1. a-HfO2 with OH coverage of 6.7 nm⁻², surface O atom (bonded to 2 Hf, and to S of the adsorbate; accepting an H bond from O; 2.1 Å below the adsorbate-free surface's top heavy atom) beside adsorbed atomic S, adsorbed at a surface density of 0.84 × 10¹⁴ per cm²: r2SCAN+rVV10 (remark: one small patch, and a learned potential made the glass; a bond of the surface opens) length of the shortest oxygen–hafnium bond 2.17 Å, largest bond length d(O–Hf) 2.25 Å, substrate–adsorbate bond distance d(O–S) 1.74 Å, H-bond distance as acceptor, measured to the H on the donor O 1.88 Å